CuNiY (space group Pmma), neutral Ni-site vacancy, 24-atom cell, from the pure elements by r²SCAN => formation energy 0.91 eV